First-principles data

N on Si's site near the interface of nitrided SiO2 on Si(001), 4.2 Å into the Si from interface 1 by HISS (remark: one site in one model; shallow levels aren't counted) => stable charge with the Fermi level at the VBM of Si 1 e, stable charge with the Fermi level at the CBM of Si -1 e